DFT results

The (001) facet of YScCu$_{2}$As$_{4}$ (yttrium scandium copper arsenide) (P4mm) (a half layer of As termination above Sc and, on the other side, a half layer of As termination above Y) was studied in DFT (r2SCAN), where its average surface energy equals 0.95 J m-2 and its directionally averaged mean tensile surface stress f equals 0.6 N/m. A random alloy of Ti0.5Zr0.5S3 (P21/m) was studied in r2SCAN+rVV10, where its volume equals 20 Å³ per atom.